Computed values

## the gas-phase dissociation SiF3(OEt)⁺ → SiF2(OEt)⁺ + F
ωB97M-V//ωB97X-D3(BJ) results
remark: not checked against measurements
D(0 K): 3.89 eV

## amorphous In-Ga-Zn-O (In:Ga:Zn = 1:3:6), Zn atom (neighbours O at 1.83 and 1.85 Å; nearest metal Ga at 2.61 Å; 2.53 Å from the defect) at an O vacancy holding one H (charge 0; as H on metal; the missing O was bonded to 2 Ga and 1 Zn; nearest metals Ga at 1.8 Å, Zn at 2.0 Å, Ga at 2.4 Å, Zn at 2.5 Å and Zn at 3.1 Å)
HSE06 on r2SCAN geometries results
remark: a learned potential made the glass; it may ionize in a larger cell; this form is never the stable one in HSE06
s contribution to the local spin moment in the PAW sphere: 0.047 electrons
p-orbital spin population in the atom's PAW sphere: 0.060 electrons
spin-up minus spin-down d occupation in the atom's PAW sphere: 0.034 electrons

## gaseous VCl3(SH), name: trichloro(sulfanyl)vanadium
PBE0-D3(BJ)//ωB97X-D3(BJ) results
remark: not checked against measurements
IP_vert: 9.22 eV
ionization energy (adiabatic): 9.06 eV
vertical first electron affinity: 3.14 eV
adiabatic electron affinity E_ea: 3.62 eV
vertical detachment energy of the anion: 3.99 eV

## reaction of adsorbed cyclo[CH(O)CHCHCHCH] with adsorbed O to adsorbed cyclo[CCHCH(O)CHCH] and OH on W(110)
RPBE//rev-vdW-DF2 results
reaction barrier referenced to the separately adsorbed reactants: 1.70 eV

## clean ruthenium (0001) surface, reaction Hf(NMe2)4 → C8H23HfN4* + H* (by C-H scission; Hf(NMe2)4 = tetrakis(dimethylamido)hafnium) at a full inhibitor layer of ethanethiol (bound by EtSH → C2H5S* + ½ H2; 6.3 per nm²), 1.57 nm² surface unit cell
r2SCAN+rVV10 results
Bader charge of the reacting Ru atom at the transition state: 0.11 e
Bader charge of the reacting C atom at the transition state: 0.44 e
Bader charge of the reacting H atom at the transition state: -0.10 e

## copper interstitial in amorphous SiOCN with 11% hydrogen, charge state 0, averaged over cells
DD-PBE0 on r2SCAN geometries results
remark: not checked against measurements; the glass is a bond-switching model
E_m (10 Å, from lowest-energy site): 1.67 eV

## amorphous HfO2 with 6.7×10¹⁴ OH/cm², inhibitor layer of tris(dimethylamino)(methyl)silane (bound by SiMe(NMe2)3 + H* → SiC5H15N2* + C2H7N), 1.19 nm² surface unit cell
HSE06-D3(BJ)//r2SCAN+rVV10 results
remark: r2SCAN+rVV10 missed its lab check on layers' densities and losses; one patch of a glass that a learned potential made; this layer may not form
ΔE per molecule added, θ = 0 → 0.8 nm⁻²: -1.60 eV
ΔE per molecule added, θ = 0.8 → 1.7 nm⁻²: -1.64 eV
ΔE per molecule added, θ = 1.7 → 2.5 nm⁻²: -0.51 eV

## antipolar orthorhombic Hf0.5Zr0.5O2 (space group Pbca) in which yttrium and germanium substitute for 12.5% and 6.25% of the cations, respectively, and 3.12% of the oxygen sites are left empty to compensate, zero stress, one Hf13Zr13Y4Ge2O62 special quasirandom structure (SQS)
r2SCAN+rVV10 results
effective number of nearest neighbors of Y: 6.8
average bond length l_av of Y: 2.276 Å
effective number of nearest neighbors of Hf: 6.6
average bond length l_av of Hf: 2.128 Å
effective number of nearest neighbors of Zr: 6.3
average bond length l_av of Zr: 2.133 Å

## adsorbed AlH(CH3) on Al-terminated RuAl(100) carrying 22.3 pre-adsorbed Ru per nm², 1.07 nm² surface supercell
rev-vdW-DF2 results
remark: a bond is so stretched that an adsorbate may be little more than its pieces; the program warned about an electronic state; the layer is metastable
sum of net atomic Bader charges over the adsorbate: 0.83 e
adsorption-induced work function change: -0.45 eV
highest harmonic vibrational frequency of the adsorbate: 3030 cm-1

## rearranged bare β-Ga2O3(010) after HBr adsorption to a coverage of 10.2 nm⁻², reaction HBr(g) → HBr(surface, split or whole), surface unit cell of 1.37 nm²
rev-vdW-DF2//r2SCAN+rVV10 results
remark: not checked against measurements; a rebuilt layer, which a real surface needn't reach
average reaction energy from zero to this coverage: -1.50 eV
average ΔE of reaction over the coverage range from 7.3 per nm² to the present coverage: -0.78 eV

## the reaction Ta(C2H5)F4* + H* → TaF4* + C2H6* on Al-terminated Al3Ta(110)
r2SCAN+rVV10//rev-vdW-DF2 results
remark: this method puts whole depositions too far uphill
reaction energy with each species adsorbed separately: -0.52 eV

## amorphous InGaZnO4 (cooled at 3 K/ps), Ga atom (bonded to 4 O; 2.16 Å from the defect) at an O vacancy (charge +2; the missing O was bonded to 1 In, 1 Ga and 1 Zn; nearest metals Ga at 2.2 Å, In at 2.3 Å, Zn at 2.3 Å, Zn at 2.7 Å and Zn at 3.2 Å)
r²SCAN results
remark: not checked against measurements; a learned potential made the glass; without the cell's charged background, about 0.2 eV higher per unit of positive charge; with the core hole its sign may differ
initial-state Ga 1s core-level binding energy shift relative to the Ga average in the defect-free film: 0.67 eV
Ga 1s BE shift (initial state only, same atom, defective minus pristine): 0.67 eV

## amorphous In-Ga-Zn-O (In:Ga:Zn = 5:1:3), O atom (bonded to 2 In and 2 Zn; 3.38 Å from the defect) at interstitial H (charge +1; as a hydroxyl; nearest metals Ga at 2.4 Å, Zn at 2.5 Å, Zn at 2.6 Å, Zn at 3.1 Å and Ga at 3.2 Å)
r²SCAN results
remark: such values missed their lab check; a learned potential made the glass; includes a lasting rearrangement of the glass
C_Q(¹⁷O): 2.64 MHz
η_Q: 0.45

## hydroxylated α-Al2O3(0001) slab bearing 15.3 bridging OH per square nanometer of surface, band of the bend of OH bonded to two Al (the 4th highest in wavenumber of 4 such; one mode per cell) at the reacting site after the step O-H* + MoOCl4 → O-MoOCl3* + HCl, 1.4 nm² supercell
GGA-PBEsol results
remark: not checked against measurements; the product may have lower forms; less sure, as it couples to atoms that were held; rough, from few k-points
per-cell infrared absorption intensity summed over x and y in the surface plane: 150 km/mol

## gaseous AlC8H18NO, the monomer of Al2(C6H12NO)2(Me)4 (C6H12NO has SMILES CC([O-])=NC(C)(C)C), from the crystal with space group C2
rev-vdW-DF2 results
dipole moment μ: 4.04 D

## 5-fold site on the GaF3(01-12) surface, ligand transfer F* + SiCl2(CH3)2 → Cl* + SiFCl(CH3)2, which hands Cl to a top Ga atom (originally bonded to 5 F), surface unit cell of 2.01 nm²
r2SCAN+rVV10 results
remark: not checked against measurements; the ligand ends on another atom
ΔE (separated reactants → separated products): -0.68 eV
desorption energy of the gaseous reaction product: 0.98 eV

## TiO2:Sc (rutile, 2 Sc_Ti + 1 V_O in 8 f.u.), (001) film held at -2% biaxial epitaxial strain, most favorable configuration found, Imm2 (No. 44)
GGA-PBEsol results
remark: not checked against measurements
lowest zone-centre optical mode frequency (23-atom cell, LO–TO splitting neglected): 87 cm-1
maximum optical phonon frequency at Γ (23-atom cell, LO–TO splitting neglected): 837 cm-1

## wurtzite AlN with Zn on 16.7% of the cation sites and Hf on 16.7% of the cation sites, (0001) film at +3% biaxial strain, one quasi-random Al32Zn8Hf8N48 cell
GGA-PBEsol results
remark: not checked against measurements
ε_11^S (static, ⊥ c): 10.69
c-axis static dielectric constant, strain-clamped: 16.22

## Al [Fm-3m, No. 225], (111) ISF, ε_xx = ε_yy = +2%, with x and y in the plane
PBEsol on r2SCAN geometries results
remark: not checked against measurements
planar fault energy: 130 mJ/m²

## amorphous In-Ga-Zn-O (In:Ga:Zn = 2:2:1), In atom (neighbours O at 2.11, 2.13, 2.14, 2.17 and 2.30 Å; nearest metal Ga at 3.04 Å), defect-free quenched configuration #8
r²SCAN results
remark: not checked against measurements; a learned potential made the glass
initial-state In 1s core-level binding energy shift relative to the In average in the defect-free film: 0.54 eV

## reaction Mo(CH2CHCH2)Cp(CO)2* + O* → MoCp(CO)2* + CH2CH(CH2)O* on Mo(321)
rev-vdW-DF2 results
remark: this method missed its lab check; the barrier may be far too high, as the path may not begin at the reactant's lowest pose; only an estimate, as no saddle converged
reaction barrier referenced to the separately adsorbed reactants: 3.24 eV

## amorphous SiO2 with 4.1×10¹⁴ OH/cm², reaction [C2H3O2]* + RuCp2 → C5H5* + [C2H3O2]Ru(C5H5) (RuCp2 = bis(cyclopentadienyl)ruthenium) at a full inhibitor layer of acetic acid (bound by AcOH + OH* → C2H3O2* + H2O; 3.4 per nm²), 1.45 nm² surface unit cell
optB88-vdW//r2SCAN+rVV10 results
remark: not checked against measurements; one patch of a glass that a learned potential made; the slab has a lower form
reaction energy to the adsorbed products, relative to the separated reactants: 0.77 eV

## ZnSe, Fe interstitial defect, atoms exchanged with reservoirs of the pure elements
r2SCAN with HSE06 band edges results
remark: a lower state may be missing; not checked against measurements
midgap formation energy: 2.25 eV
defect charge state q (E_F at midgap): 1 e

## gaseous CrH⁻, anion of: chromium monohydride
ωB97M-V//ωB97X-D3(BJ) results
remark: a ground state's spin is unsure; spin-contaminated
spin multiplicity of the ground state: 5